[optB88-vdW] Ta2ZrAsP2 (Amm2): electronic density of states near the Fermi level (within about 0.2 eV) = 0.756 states/eV per atom
[DFT-PBEsol] zinc blende Si0.5Ge0.5, +1.5% strain applied along the [110] axis: average volume per atom = 21.4 Å³ per atom